- iron germanide (Fe2Ge), (10-10)-oriented slab, thickness ≈ 11 Å: HSE06 calculated band gap 0.00 eV